Simulation summary

layered LiCoO2 (R-3m), at 300 K / r2SCAN+U / lattice thermal conductivity within one 100 nm grain (a) 30 W/(m K) / lattice thermal conductivity within one 100 nm grain (b) 30 W/(m K) / lattice thermal conductivity within one 100 nm grain (c) 4.9 W/(m K)